Within HSE06-D3(BJ)//r2SCAN+rVV10, the reaction CH3(g) + H* → CH4(g) (abstraction by a radical) at a surface Si atom on H-passivated Si(111) (1.15 nm² supercell) (remark: not checked against measurements) is found to have an adsorption energy before reaction (negative if bound) of -0.12 eV, a reaction energy (from the separated reactants to the separated products) of -1.32 eV, a reaction energy (from the separated reactants to the adsorbed products, before desorption) of -1.45 eV and a desorption energy of the gaseous product of 0.13 eV.

Sb at the Σ3 (111)[1-10] symmetric tilt grain boundary in fcc Cu (substituting for Cu on the boundary plane, one solute atom per 0.66 nm²) was studied in r2SCAN (remark: this method missed its lab check), where its segregation energy from a substitutional site in bulk Cu (negative if bound) equals 0.00 eV.

HfN (space group Fm-3m) (in tension along [110], other stresses relaxed) was studied in RPBE (remark: not checked against measurements; in r2SCAN an instability sets in before the peak), where its engineering tensile strain at the peak stress equals 30 %.

Within LAK on r2SCAN geometries, an O atom (bonded to 4 In; 3.07 Å from the defect) at an O vacancy (charge +2; the missing O was bonded to 3 In; nearest metals In at 2.1 Å, In at 2.1 Å, In at 2.7 Å, Zn at 3.0 Å and In at 3.8 Å) in amorphous ternary oxide containing indium and zinc in a mole ratio of 5 to 1 (remark: such values missed their lab check; a learned potential made the glass) is found to have a quadrupole coupling C_Q of ¹⁷O of -2.43 MHz.

Within r2SCAN ΔSCF on r2SCAN+rVV10 geometries, a surface Ge atom (bonded to H and 2 Ge, and to F of the adsorbate; level with the adsorbate-free surface's top heavy atom) beside reacted NF3 (split into F2N (on Ge) and F (on Ge)) on Ge(100)-(2×1):H with H–Ge–Ge–H dimers (areal coverage of 0.78 per square nanometer) (remark: a 3p hole stands in for the 3d one; other products may be lower) is found to have a core-level Ge 3d5/2 binding energy (from the vacuum level of the adsorbate-free surface, calibrated to one measured line) of 34.63 eV, a core-level Ge 3d5/2 binding-energy shift (relative to the substrate's own line) of 0.98 eV, an initial-state part of the Ge 3d5/2 shift (relative to the substrate's own line) of 0.43 eV and a final-state (screening) part of the Ge 3d5/2 shift (relative to the substrate's own line) of 0.55 eV.

Within r2SCAN+rVV10, the ligand transfer F* + BBr3 → Br* + BFBr2, which hands Br to a top Zn atom (originally bonded to 5 F) on ZnF2(110) (1.65 nm² cell) is found to have a Bader charge of the reacting Zn atom at the transition state of 1.44 e, a Bader charge of the reacting F atom at the transition state of -0.88 e, a Bader charge of the reacting B atom at the transition state of 1.88 e and a Bader charge of the reacting Br atom at the transition state of -0.47 e.

A surface Pt atom (bonded to H and 9 Pt; level with the adsorbate-free surface's top heavy atom; one of 6 alike) beside reacted B2H6 (split into B2H3 (on Pt) and 3 × H (on Pt)) on bare Pt(111) slab (areal coverage of 0.94 per square nanometer) was studied in r2SCAN on r2SCAN+rVV10 geometries (remark: other products may be lower), where its Bader charge of Pt (ground state) equals -0.04 e and its Bader charge of Pt (with the core hole, counting its charge) equals 0.03 e.

Within rev-vdW-DF2 on r2SCAN+rVV10 geometries, one Kr atom in amorphous GeSe2 (remark: not checked against measurements; a learned potential made the glass; in some cells counted from a lower form of the glass, or one of the path's saddles is unconfirmed, so the barrier may be too low) is found to have a barrier to diffusion (highest point of the easiest path through the glass, relative to the lowest site, median over 5 cells) of 1.07 eV.

Within BEEF-vdW on rev-vdW-DF2 geometries, an ordered monolayer of the amine C18H39N (R-NH2 → RNH2*, R = octadecyl) on bare AlN(101̄0) surface (molecules packed at 4.32 per nm², 2 to a cell) (remark: this kind of calculation missed its lab check; such changes were mostly too negative; protons moved, so the layer isn't quite the equation's product) is found to have a change in work function on coating (the step in the vacuum level, with no band bending) of -0.35 eV.

The point defect Ruᵢ in rutile F₂Mg was studied in DD-RSH-CAM (remark: a lower state may be missing; a further charge may be stable; the carriers may be the host's own; a charge may not be stable; this method missed its lab check), where its highest stable charge equals 5 e.

Within r2SCAN on r2SCAN+rVV10 geometries, an oxygen vacancy point defect sitting on the 180° wall between ferroelectric domains, wall plane (110), in the tetragonal phase of PbTiO₃ (strained to match SrTiO₃ in a and b, defect carrying charge +2 at (0.5, 0.5, 0) in units of the non-polar parent's lattice vectors, sheet density of one defect per 91 Å² of wall) (remark: not checked against measurements) is found to have a barrier for the same area of wall without the defect of 0.353 eV.

A nearest-neighbor Se_P–V_P pair in cubic InP (space group No. 216) (charge +1, spin 1/2, about C1 symmetry, nucleus: P with 4 In at 2.54 to 2.57 Å, 6.46 Å from the atom with the most spin) was studied in HSE06 (remark: this charge is never the stable one; the isotropic part lacks core polarization), where its isotropic ³¹P hyperfine coupling a equals 139 MHz and its axial ³¹P hyperfine coupling b (A∥ = a + 2b) equals 18.4 MHz.

Within LAK on r2SCAN geometries, an O atom (bonded to 1 In and 2 Ga; 3.50 Å from the defect) at an O vacancy (charge +2; the missing O was bonded to 1 In and 2 Ga; nearest metals In at 2.4 Å, Ga at 2.5 Å, Ga at 2.6 Å, Ga at 2.8 Å and Ga at 3.2 Å) in amorphous ternary oxide containing indium and gallium in a mole ratio of 1 to 2 (remark: such values missed their lab check; a learned potential made the glass; includes a lasting rearrangement of the glass) is found to have a quadrupole coupling C_Q of ¹⁷O of 4.56 MHz.

Within DD-RSH-CAM, Be on Y's site in YAG (Y3Al5O12) (space group Ia-3d) (remark: the host's gap may be too wide; this method missed its lab check) is found to have a transition level above valence band (0/-1) of 2.75 eV and a transition level below conduction band (0/-1) of 5.33 eV.

The recoil ejection of C from the surface of graphite cut parallel to the (0001) plane (kick along the outward normal to the outermost C, 3 C-C bonds to the surface, 1.30 nm² cell at 0 K) was studied in r2SCAN molecular dynamics (remark: not checked against measurements), where its outward kinetic energy left to the C once it has escaped (estimated after a recoil of 21.86 eV) equals 1.42 eV and its outward kinetic energy left to the C once it has escaped (estimated after a recoil of 22.9 eV) equals 3.31 eV.

Within r2SCAN+rVV10, the reaction O(surface) + 2 HF(g) → 2 F(surface) + H2O(g) on anatase TiO₂(101), fluorinated (5.2 terminal + 5.2 bridging F nm⁻²), with 1.7 O nm⁻² each exchanged for 2 F (1.16 nm² supercell) (remark: not checked against measurements; a rebuilt layer, which a real surface needn't reach) is found to have a mean reaction energy (from zero up to this coverage) of -0.74 eV and a mean reaction energy (from 0.9 per nm² up to this coverage) of -1.19 eV.

An O vacancy with added N (charge -1; 6.8 Å into the amorphous In3GaZn2O8 from the interface; nearest its centre are N at 0.0 Å, In at 2.1 Å and In at 2.1 Å) in a stack of amorphous Al2O3 on amorphous In3GaZn2O8 was studied in PBEsol on HSE06 geometries (remark: atoms' shifts narrowly missed their lab check; one small model of the interface; includes a wider rearrangement of the stack), where its initial-state O 1s binding-energy shift caused by the defect (one atom 3.1 Å from the defect's centre, the lower in value of 2 sorts there) equals -0.13 eV, its initial-state O 1s binding-energy shift caused by the defect (one atom 3.1 Å from the defect's centre, the higher in value of 2 sorts there) equals -0.07 eV, its initial-state O 1s binding-energy shift caused by the defect (one atom 3.2 Å from the defect's centre) equals -0.25 eV, its initial-state O 1s binding-energy shift caused by the defect (one atom 3.3 Å from the defect's centre, the lower in value of 2 sorts there) equals -0.15 eV, its initial-state O 1s binding-energy shift caused by the defect (mean over 2 atoms 3.3 Å from the defect's centre, the higher in value of 2 sorts there) equals 0.04 eV and its initial-state Zn 2p binding-energy shift caused by the defect (one atom 3.3 Å from the defect's centre) equals -0.08 eV.

Within RPBE//rev-vdW-DF2, atomic I adsorbed on Ru(0001) precovered with 2.9 CH2CHCH2 per nm² (1.02 nm² cell) (remark: the same calculation in rev-vdW-DF2 missed its lab check on clean surfaces) is found to have an adsorption energy (negative if bound) of -2.73 eV and a change in adsorption energy from the clean surface (positive if weaker) of 0.24 eV.

Within optB86b-vdW on r2SCAN geometries, Be on Al's site in Mo3Al (space group Pm-3n) (remark: not checked against measurements) is found to have a solution energy (against bulk Be and bulk Al) of 0.84 eV.

Within ωB97M-V/SMD//B3LYP-D4, the aqueous cleavage of the Si-O bond of Si(CH3)(OH)2-OSiH3 (a cluster model of a low-k organosilicate) by water (helped by acetic acid) (plus 3 explicit H2O, etchant conc. 1 M, proceeding associatively) (remark: this method missed its lab check; in ωB97M-V/SMD it lies below a neighboring minimum, so is no barrier from that side) is found to have a Gibbs energy of the first transition state relative to the separated reactants (Si-O forms, 25 °C) of 66.4 kJ/mol.

The point defect Crᵢ in cubic CHf (space group No. 225) was studied in optB86b-vdW on r2SCAN geometries (remark: not checked against measurements), where its solution energy (against bulk Cr) equals 6.95 eV.

Within RPBE on r2SCAN geometries, Au migration by the vacancy mechanism in MoN (space group Pnma) (on Mo's site, paired with a vacancy of Mo, axes b < c < a) (remark: not checked against measurements; the perfect host can distort, which makes this less sure; a structure wasn't relaxed in its final electronic state; activation energies built on it missed their lab check) is found to have a migration barrier (along [010]) of 3.26 eV, a upper bound on the migration barrier (within the (001) plane) of 3.41 eV, a upper bound on the migration barrier (in all three dimensions) of 3.48 eV and a top of the highest hop in which the guest moves (above the lowest guest-vacancy pair) of 3.26 eV.

A nearest-neighbor Zn_Ga–Hᵢ pair in β-Ga₂O₃ (lowest-energy structure taken separately for each charge) was studied in r2SCAN (remark: the supercell may bias an open shell's anisotropy; not checked against measurements), where its slope of the formation energy with tensile biaxial strain in the (001) plane (charge +1, Fermi level at the valence band top) equals -91 meV/% and its slope of the formation energy with tensile strain under uniaxial stress along [100] (charge +1, Fermi level at the valence band top) equals -43 meV/%.

Within LAK on r2SCAN geometries, C-doped AlSb (F-43m, 5.4×10²⁰ cm⁻³, 3.12% of Sb sites substituted) (neutral dopant repeated periodically, cell clamped at the dopant-free r2SCAN+rVV10 lattice, SO coupling ignored) (remark: not checked against measurements) is found to have a shift of the valence band edge on doping (aligned at the host's cores) of 0.057 eV, a spectral weight kept by the valence band edge of 95 % and a share of the valence band edge on C of 0.9 %.

Within DD-PBE0 on HSE06 geometries, Mg on Al's site next to Mg on Al's site in α-Al2O3 (space group R-3c) (charge 0, spin 1, about Ci symmetry, nucleus: O with 4 Al at 1.87 to 2.04 Å, 2.51 Å from the atom with the most spin, mean of 2 alike) is found to have an isotropic ¹⁷O hyperfine coupling a of -8.71 MHz, an axial ¹⁷O hyperfine coupling b (A∥ = a + 2b) of -9.86 MHz and a net spin on the atom (in its Voronoi cell) of 0.110 electrons.

Within HSE06 ΔSCF on r2SCAN+rVV10 geometries, an N atom (bonded to 2 H and C, and to Hf of the surface) of intact adsorbed MeNH2 on amorphous HfO₂ bearing 6.7 OH groups per square nanometer (areal coverage of 0.84 per square nanometer) (remark: its lab check passed, but had no case like this; one small patch, and a learned potential made the glass) is found to have a core-level N 1s binding energy (from the vacuum level of the adsorbate-free surface, calibrated to one measured line) of 404.97 eV.

Within rev-vdW-DF2, the band of the Ru-N stretch of NH bonded to N and Ru (one mode per cell) at the reacting site after the step O-Ru(EtCp)* + N2H4 → O-Ru(NHNH2)* + EtCpH (earlier: Ru(EtCp)(dmpd) binds at O-H and loses dmpd as Hdmpd; dmpd = 2,4-dimethylpentadienyl) on Q³ α-cristobalite SiO₂(101) surface (4.9 SiOH nm⁻²) (1.6 nm² surface cell) (remark: not checked against measurements; the product may have lower forms; less sure, as it couples to atoms that were held) is found to have an infrared intensity (per cell, field normal to the surface) of 1.1 km/mol.

Within ωB97M-V//ωB97X-D3(BJ), the gas-phase TaH(CH₃)₂Cl₂ + BH₃ ligand-exchange product complex before dissociation into TaH₂(CH₃)Cl₂ and BH₂CH₃ (singlet state) (remark: not checked against measurements) is found to have an enthalpy at 298 K relative to the separated reactants of -163.0 kJ/mol.

One NO molecule in amorphous SiBCN containing 8 atomic percent hydrogen (modeled as Si₂₈B₂₄N₅₄C₈H₁₀) (energetically preferred site in one glass model, centered 3.01 Å from the nearest atom of the unperturbed network, closest approach N–H at 2.44 Å) was studied in PBE0-D3(BJ) on r2SCAN+rVV10 geometries (remark: not checked against measurements; the glass is a bond-switching model; the search can miss sites where the gas takes an electron or reacts; for the intact gas, which may also react with the glass), where its solution energy (from the free gas, negative if bound) equals -0.40 eV.

Within PBEsol ΔSCF on r2SCAN geometries, Cl on C's site next to Si on C's site in 4H-SiC (space group P63mc) (4H polytype, charge +1, on the C site with 4 Si at 1.88 to 1.90 Å and the C site with 4 Si at 1.89 Å, atom: Cl with 4 Si at 2.23 to 2.65 Å, part of the defect) (remark: such values missed their lab check, which had only other elements) is found to have a core-level Cl 2p binding-energy shift (relative to Cl on C's site at charge +3) of -1.19 eV.

An O atom (bonded to 2 Ga and 2 Zn; 3.90 Å from the defect) at an O vacancy (charge 0; the missing O was bonded to 3 Ga; nearest metals Ga at 1.3 Å, Ga at 1.4 Å, Ga at 3.0 Å, Ga at 3.2 Å and Ga at 3.5 Å) in amorphous ternary oxide containing gallium and zinc in a mole ratio of 5 to 1 was studied in r2SCAN (remark: such values missed their lab check; a learned potential made the glass; includes a lasting rearrangement of the glass), where its quadrupole coupling C_Q of ¹⁷O equals 4.47 MHz and its field-gradient asymmetry η equals 0.69.

Within rev-vdW-DF2, the reaction HiPr-amd* → iPr-amd* + H* on Al-terminated Ni2Al3(10-11) (HiPr-amd: N,N'-diisopropylacetamidine, iPr-amd: N,N'-diisopropylacetamidinate) (remark: this method missed its lab check) is found to have an activation barrier from the adsorbed reactant of 1.01 eV and an energy of the transition state relative to the gas-phase reactant of -1.28 eV.